Simulation summary

AuPtNb6 (space group Pm-3, cubic) / r2SCAN / density: 11.25 g/cm³ / cohesive energy: 6.26 eV/atom / states at Fermi level: 1.25 per eV per atom
sodium tetraselenophosphate (space group P-421c, tetragonal) / r2SCAN / density: 3.52 g/cm³ / energy above competing phases: -23 meV/atom / cohesive energy: 3.00 eV/atom
KAgFe2Te4 (space group P2) / r2SCAN+rVV10 / density: 4.86 g/cm³ / cohesive energy: 3.31 eV/atom
PbKP (space group P63mc, hexagonal) / r2SCAN+rVV10 / density: 5.01 g/cm³ / energy above competing phases: 5 meV/atom / cohesive energy: 2.92 eV/atom
Y2Hf5O13 (space group P1) / PBE / density: 8.73 g/cm³ / energy above competing phases: 29 meV/atom / cohesive energy: 7.53 eV/atom
MnSrO2 (space group Pnma, orthorhombic) / r2SCAN+U / density: 5.24 g/cm³ / energy above competing phases: -20 meV/atom
PbO (space group Fm-3m) / r2SCAN / density: 10.45 g/cm³ / cohesive energy: 3.83 eV/atom / states at Fermi level: 0.013 per eV per atom; vs experiment: PbO (litharge, P4/nmm): density 9.14 g/cm³; PbO (phase not stated): cohesive energy 662 kJ/mol, or 3.43 eV per atom (heats of formation)
V5NiGa2 (space group P-4m2) / r2SCAN / density: 7.23 g/cm³ / cohesive energy: 4.46 eV/atom / states at Fermi level: 0.82 per eV per atom
RbPbCl3 (space group Cmcm) / r2SCAN+rVV10 / density: 4.32 g/cm³ / energy above competing phases: 68 meV/atom / cohesive energy: 3.32 eV/atom
Co3V2TaSb3 (space group Imm2, orthorhombic) / PBE / density: 8.94 g/cm³ / energy above competing phases: 25 meV/atom / cohesive energy: 4.86 eV/atom / states at Fermi level: 1.13 per eV per atom
Cs3KSiS4 (space group P21), no spin / PBE / density: 2.95 g/cm³ / cohesive energy: 3.37 eV/atom
PaPtSn (space group P-62m) / r2SCAN / density: 13.47 g/cm³ / cohesive energy: 5.86 eV/atom / states at Fermi level: 0.709 per eV per atom
CoKF4 (space group Cm, monoclinic) / r2SCAN / density: 3.50 g/cm³ / energy above competing phases: 61 meV/atom / cohesive energy: 4.01 eV/atom
cinnabar-type mercuric oxide / r2SCAN+rVV10 / density: 11.21 g/cm³ / energy above competing phases: -411 meV/atom / cohesive energy: 2.24 eV/atom; vs experiment: density 11.14 g/cm³ (trigonal); HgO (Pnma): cohesive energy 401.32 kJ/mol, or 2.0797 eV per atom (enthalpy of atomisation at 298.15 K)
K2Fe2O9As2 (space group Pnma, orthorhombic) / r2SCAN+U / density: 3.63 g/cm³ / energy above competing phases: -15 meV/atom
Zr2O3 (space group Pnma), no spin / PBE / density: 6.74 g/cm³ / cohesive energy: 7.37 eV/atom / states at Fermi level: 0.34 per eV per atom